First-principles data

Calculations on Cu2SiO4 (#122) ((001) plane strained biaxially by +0.8%) with DFT (PBEsol) (remark: doubtful) yield a lowest optical-branch frequency at the BZ center (negative for an imaginary mode) of 86.49 cm-1.